DFT results

We ran GGA-PBE on rhombohedral Hf<sub>2</sub>Sn<sub>3</sub>O<sub>10</sub> (space group R-3m, No. 166) and found that its formation energy is -2.23 eV per atom.

When trigonal Ge<sub>2</sub>In<sub>2</sub>O<sub>5</sub> (space group P-3m1, No. 164) is calculated with rVV10, the volume is 14.0 Å³ per atom.

We ran GGA-PBEsol on monoclinic ordered Cd<sub>0.5</sub>Zn<sub>0.5</sub>MoO<sub>4</sub> (space group P2, No. 3) ((100)-plane biaxial strain: +1.6%) and found that its energy relative to the unstrained cell is 2.812 meV/atom and its mean in-plane stress, positive in tension is 2.955 GPa.

We ran MACE-MPA-0+D3(BJ) (machine-learned potential) on tetragonal NaLaTi<sub>2</sub>O<sub>6</sub> (sodium lanthanum titanate) (space group P4/mmm, No. 123) and found that its volume is 11.7 Å³ per atom.

We ran PET-MAD-S 1.6 (machine-learned potential) on Ir4InAlB4 (space group C2/m) (remark: doubtful: it relaxed to a cell whose proportions differ from the given one's by over 8%) and found that its bulk modulus is 187 GPa.

When orthorhombic LaYRu<sub>6</sub>Si<sub>4</sub> (space group Pmmm, No. 47) (under biaxial strain of -3% in the (010) plane, other dimensions fixed) is calculated with PET-OMat-S (machine-learned potential), the energy relative to the unstrained cell is 40.33 meV/atom and the mean in-plane stress, positive in tension is -14.12 GPa.

When rhombohedral ordered Ga<sub>0.5</sub>Al<sub>0.5</sub>P (space group R3m, No. 160) (P = 0.5 GPa) is calculated with GGA-PBE, the lattice constant a is 3.888 Å, the lattice constant c is 19.04 Å, the density is 3.170 g/cm³ and the mean distance to the nearest neighbour is 2.379 Å.

We ran r²SCAN on HfZrC2 (space group R-3m) (+2% biaxial strain in the (0001) plane) and found that its density of states within about 0.2 eV of the Fermi level is 0.128 states/eV per atom.